Compound, Symmetry, System, Functional, Remark, Defect formation energy [eV]
ordered Sb2Se0.5Te2.5, -, "neutral selenium antisite on the antimony site (Se_Sb) (next to 1 Se and 5 Te) in a sheet, 20-atom cell, μi = μi(pure element)", PBE+SOC, doubtful: it includes the strain energy of another functional's geometry, 0.90
rock-salt ZrN, Fm-3m, "neutral N vacancy, 32-atom cell, N-rich", DFT-PBEsol, doubtful, 3.53
ordered In0.25Ga0.75Se, P3m1, "neutral gallium monovacancy (V_Ga) (site 2 of 3), 32-atom cell, μi = μi(pure element)", PBE+D3, doubtful: it includes the strain energy of another functional's geometry, 2.31
ordered Sn0.5Ge0.5Se, Pmc21, "neutral germanium monovacancy (V_Ge), 32-atom cell, μi = μi(pure element)", rVV10, -, 1.63
InLiO, P4/mmm, "neutral indium antisite on the lithium site (In_Li), biaxially strained by -1.5% in the (001) plane (ordered-cell indices), supercell of 24 atoms, chemical potentials of the pure elements", BLYP, doubtful: it includes the strain energy of another functional's geometry, 2.89
Ga3AsSb2, P3m1, "neutral interstitial gallium (Ga_i), 24-atom cell, μi = μi(pure element)", DFT-PBEsol, -, 1.55
In3Al2P3As2, Cm, "neutral phosphorus antisite on the indium site (P_In) (site 2 of 3), 30-atom cell, μi = μi(pure element)", DFT (LDA), doubtful: it includes the strain energy of another functional's geometry, 2.35
ordered Ge0.5Si0.5O2, Cmmm, "neutral hydrogen interstitial (H_i), 24-atom cell, μi = μi(pure element)", revPBE, doubtful: it includes the strain energy of another functional's geometry, 2.69
ordered Sn0.125Si0.375Ge0.5, I-42m, "neutral interstitial germanium (Ge_i), 32-atom cell, μi = μi(pure element)", PET-OMat-S (machine-learned potential), -, 3.08
ZrO2, P42/nmc, "neutral Li interstitial, 24-atom cell, O-rich", r2SCAN+rVV10, -, 1.89
Pt3CuAl4, R3, "neutral Al vacancy (next to 2 Cu and 5 Pt), 32-atom cell, from the pure elements", r2SCAN+SOC, doubtful: it includes the strain energy of another functional's geometry, 1.57
IrCo2NiAl4, Pmm2, "neutral aluminum monovacancy (V_Al) (next to 2 Co, 4 Ir and 2 Ni), 32-atom cell, μi = μi(pure element)", MACE-MPA-0 (machine-learned potential), -, 2.56
YScAl2N4, R-3m, "neutral yttrium antisite on the aluminum site (Y_Al), 32-atom cell, μi = μi(pure element)", DFT-PBEsol, -, 0.43
Al2SbBi, P-4m2, "neutral aluminum monovacancy (V_Al), 32-atom cell, μi = μi(pure element)", PET-MAD-S 1.6 (machine-learned potential), -, 2.25
Ga2AlN3, Cmc21, "neutral aluminum antisite on the gallium site (Al_Ga) (site 2 of 2), 24-atom cell, μi = μi(pure element)", DFT (LDA), doubtful: it includes the strain energy of another functional's geometry, -1.92
Ga2Al2N3Sb, Pm, "neutral Ga vacancy (next to 1 N), 32-atom cell, from the pure elements", PET-OMat-S (machine-learned potential), -, 0.69